DFT results

Compound; Case; Theory; Remark; Result
decomposition of MoOCl4* to MoOCl3* + Cl* over silicon-terminated tetragonal MoSi2(112) with preadsorbed iodine (5.6 atoms/nm²); 1.24 nm² surface supercell; rev-vdW-DF2; "this method missed its lab check on clean surfaces' barriers; the surface itself rearranges; the layer rearranges into a higher form than its reference, and a lower one may exist; the search may have missed a lower arrangement of the layer; any barrier to entering the layer is left out"; apparent activation energy relative to the gas-phase reactant -1.08 eV
reaction Si2H6* → 2 SiH3* on Si-terminated tetragonal WSi2(112) precovered with 9.6 CO per nm²; 1.24 nm² surface supercell; r2SCAN+rVV10//rev-vdW-DF2; "the same calculation in rev-vdW-DF2 missed its lab check on clean surfaces' barriers; the layer has a lower arrangement that the search missed; the saddle has no imaginary mode on a rigid slab; the surface itself rearranges; counts from the reactant's rearranged layer; the top may be too high, as its layer is in a higher form than the reactant's; the search may have missed a lower arrangement of the layer; may include a further rebuilding of the surface; the layer is metastable; DFT didn't follow the whole path"; "apparent activation energy relative to the gas-phase reactant 1.42 eV; change in apparent activation energy relative to the clean surface, both measured from the gas phase 1.31 eV"
SiH4* → SiH3* + H* on Ni/Si-terminated NiSi(111) with 1.9 Me-amd per nm²; 1.54 nm² cell, Me-amd: N,N'-dimethylacetamidinate; rev-vdW-DF2; "this method missed its lab check on clean surfaces' barriers; the search may have missed a lower arrangement of the layer"; apparent activation energy relative to the gas-phase reactant 0.02 eV
the reaction Ru(CH2CHCHCH2)(CO)3* → Ru(CH2CHCHCH)(CO)3* + H* on Ru(0001) precovered with 10.1 O per nm²; 1.59 nm² cell; RPBE//rev-vdW-DF2; -; "apparent activation energy relative to the gas-phase reactant 2.59 eV; change in apparent activation energy relative to the clean surface, both measured from the gas phase 3.87 eV"
Mo((CH3)3CN)2Cl2* → Mo(CH3C(CH2)(CH3)N)((CH3)3CN)Cl2* + H* on Mo(110) with 14.3 Zn nm⁻² preadsorbed; 1.75 nm² surface supercell; rev-vdW-DF2; this method missed its lab check on clean surfaces' barriers; apparent activation energy relative to the gas-phase reactant 0.34 eV
reaction Ni(CH2CHCH2)(Cp)* → Ni(CH2CCH2)(Cp)* + H* on Ni-terminated δ-Ni2Si(100) (axes b < a < c) precovered with 2.9 N(CH3)2 per nm²; 1.05 nm² surface supercell; r2SCAN+rVV10//rev-vdW-DF2; "the same calculation in rev-vdW-DF2 missed its lab check on clean surfaces' barriers; the layer rearranges into a higher form than its reference, and a lower one may exist"; apparent activation energy relative to the gas-phase reactant -0.56 eV
dissociation of adsorbed Rh(hfac)(CO)2 into adsorbed Rh(CF3C(O)CC(CF3)O)(CO)2 and adsorbed H on Rh(111) carrying 7.6 preadsorbed O atoms per nm²; 1.57 nm² cell, hfac: hexafluoroacetylacetonate; r2SCAN+rVV10//rev-vdW-DF2; "the same calculation in rev-vdW-DF2 missed its lab check on clean surfaces' barriers; the layer has a lower arrangement that the search missed; the barrier may be too high, as the path starts above the reactants' lowest state; the surface itself rearranges; the layer rearranges into a higher form than its reference, and a lower one may exist; the search may have missed a lower arrangement of the layer; the slab's lower magnetic state isn't used"; "apparent activation energy relative to the gas-phase reactant -0.12 eV; change in apparent activation energy relative to the clean surface, both measured from the gas phase 2.66 eV"
reaction IrCp(CO)2* → Ir(CO)2* + (Cp)* on Ir(211) precovered with 7.7 CO per nm²; 1.82 nm² surface supercell; RPBE//rev-vdW-DF2; the saddle has no imaginary mode on a rigid slab; apparent activation energy relative to the gas-phase reactant 0.81 eV
surface reaction Al(N(CH3)2)3* -> Al(N(CH3)2)2* + N(CH3)2* on RuAl(100) with Al termination, precovered with 16.1 O per nm²; 1.61 nm² surface supercell; optB88-vdW//rev-vdW-DF2; "the same calculation in rev-vdW-DF2 missed its lab check on clean surfaces' barriers; the surface itself rearranges; counts from the reactant's rearranged layer; the top may be too high, as its layer is in a higher form than the reactant's; may include a further rebuilding of the surface; any barrier to entering the layer is left out; only an estimate, as no saddle converged"; apparent activation energy relative to the gas-phase reactant -1.88 eV
MoCl4(ads) → MoCl3(ads) + Cl(ads) on Mo3Si(110) (Si termination, H precoverage 14.8 nm⁻²); 1.35 nm² surface supercell; rev-vdW-DF2; "this method missed its lab check on clean surfaces' barriers; the saddle has no imaginary mode on a rigid slab; the layer rearranges into a higher form than its reference, and a lower one may exist"; "apparent activation energy relative to the gas-phase reactant -2.50 eV; change in apparent activation energy relative to the clean surface, both measured from the gas phase 0.65 eV"
C2H6* → C2H5* + H* step on the (101) face of Al/Cu-terminated θ-CuAl2; -; RPBE//rev-vdW-DF2; -; apparent activation energy relative to the gas-phase reactant 1.92 eV
the reaction SiH3CH3* → CH3* + SiH3* on Si-terminated NbSi2(10-12) precovered with 5.2 I per nm²; 1.53 nm² cell; optB88-vdW//rev-vdW-DF2; "the same calculation in rev-vdW-DF2 missed its lab check on clean surfaces' barriers; the surface itself rearranges; the layer rearranges into a higher form than its reference, and a lower one may exist; a lower path, on which other bonds change too, may exist"; apparent activation energy relative to the gas-phase reactant 1.66 eV
the reaction TiCpCl3* → Ti(cyclo[CCHCHCHCH])Cl3* + H* on Si-terminated C54-TiSi2(111) precovered with 17.6 Ti per nm²; 1.36 nm² cell; r2SCAN+rVV10//rev-vdW-DF2; "the same calculation in rev-vdW-DF2 missed its lab check on clean surfaces' barriers; only an estimate, as no saddle converged; further bonds break past the saddle"; apparent activation energy relative to the gas-phase reactant -4.18 eV
the reaction Al(EtCp)I2* → Al(EtCp)I* + I* on Al-terminated Ni2Al3(10-11); -; r2SCAN+rVV10//rev-vdW-DF2; the same calculation in rev-vdW-DF2 missed its lab check; apparent activation energy relative to the gas-phase reactant -2.80 eV
the reaction Co(CH2CHCH2)(CO)3* → Co(CH2CHCH2)(CO)2* + CO* on Co/Si-terminated CoSi2(110); -; r2SCAN+rVV10//rev-vdW-DF2; "the same calculation in rev-vdW-DF2 missed its lab check; DFT didn't follow the whole path"; apparent activation energy relative to the gas-phase reactant -0.53 eV
dissociation of Al(C2H5)3* into Al(C2H5)2* and C2H5* on the Al-terminated Al3Ti(110) slab precovered by N(CH3)2 at 2.9 per nm²; 1.4 nm² surface supercell; rev-vdW-DF2; "this method missed its lab check on clean surfaces' barriers; any barrier to entering the layer is left out"; apparent activation energy relative to the gas-phase reactant -0.39 eV
Rh(CH2CHCH2)(CO)2* → Rh(CH2CHCH2)(CO)* + CO* step on MnP-type RhSi(011) (setting b < a < c) with Si termination and 12.6 Si atoms nm⁻² of precoverage; 1.58 nm² surface supercell; RPBE//rev-vdW-DF2; "the barrier may be too high, as the path starts above the reactants' lowest state; the search may have missed a lower arrangement of the layer"; apparent activation energy relative to the gas-phase reactant 0.59 eV
elementary step SiH3CH3* → SiH2CH3* + H* over Co/Si-terminated CoSi(100) with 20.5 Co adatoms per nm²; 1.17 nm² surface supercell; r2SCAN+rVV10//rev-vdW-DF2; "the same calculation in rev-vdW-DF2 missed its lab check on clean surfaces' barriers; the energy of spin polarization is rev-vdW-DF2's; only an estimate, as no saddle converged; the slab's lower magnetic state isn't used"; apparent activation energy relative to the gas-phase reactant -2.82 eV